crystal; space group; system; method; remark; result; measured
tetragonal Ca2 O8 S1 Te1; P-4m2; -; HSE06; -; "D_calc 1.772 g/cm³; average nearest-neighbor distance ⟨dNN⟩ 1.719 Å; lattice constant a 6.239 Å; c-axis length 8.856 Å; ⟨d⟩ from the Ca site to its 4 NNs 2.206 Å"; -
monoclinic O1 Pr1 Se2 V1; C2/m; (001) plane strained biaxially by -1.5%, remaining dimensions unchanged; PBEsol; -; "average nearest-neighbor distance ⟨dNN⟩ 2.292 Å; d_min(V–first shell) 1.945 Å; distance from V to its farthest first-shell neighbor 2.521 Å"; -
B4N2PSb; Cm; -; r2SCAN+rVV10; -; "D_calc 4.081 g/cm³; average nearest-neighbor distance ⟨dNN⟩ 1.643 Å; lattice constant a 13.24 Å; lattice constant b 2.678 Å; c-axis length 5.344 Å; β (conventional cell) 105.9 deg"; -
monoclinic S6 Ta1 W2; Cm; uniaxial [010] strain of -0.8%; rev-vdW-DF2; -; volume 18.1 A^3/atom; -
CoIrAgAl3; I4/mmm; -; PBEsol; -; formation energy per atom -0.53 eV/atom; -
monoclinic Ag2 Co3 Cu1; C2/m; -; r²SCAN; -; formation energy per atom 0.28 eV/atom; -
tetragonal Ga3 La1 Pt1; I4mm; -; PET-OMat-S (machine-learned potential); -; "elastic stiffness constant C44 38.24 GPa; Poisson's ratio (Voigt–Reuss–Hill average) 0.331; longitudinal wave velocity of the polycrystalline aggregate 3.811 km/s; transverse sound velocity vt of the polycrystalline aggregate 1.918 km/s; Debye characteristic temperature from elastic data 234.0 K"; -
rhombohedral N1 Pb1 Ti2; R-3m; -; r2SCAN+SOC; -; volume 15.2 A^3/atom; -
Bi3SbS3; P21/m; +1% biaxial strain in the (100) plane; PBEsol; -; "mh* (harmonic average over directions) 0.135 m0; energy difference ΔE with respect to the unstrained lattice 1.216 meV/atom; average in-plane stress (tensile positive) 0.720 GPa"; -
Cs2SiF6; Fm-3m; -; HSE06; doubtful: it includes the strain energy of another functional's geometry; formation energy per atom -3.30 eV/atom; formation enthalpy -2801 kJ/mol, or -3.226 eV/atom (298 K)
tetragonal Hf3 O8 Sn1; P-4m2; -; r²SCAN; -; formation energy per atom -3.34 eV/atom; -
monoclinic S2 Se3 Te1 W3; Cm; sheared by +2.25% between the [100] and [010] axes; r2SCAN+D3(BJ); -; "photon energy at which the absorption coefficient reaches 10 μm⁻¹ 1.829 eV; optical reflectivity at a wavelength of 589 nm 39.53 %; n(589 nm) 4.317; Im(ñ) at 589 nm 0.536; n(193 nm) 2.015; Im(ñ) at 193 nm 2.327"; -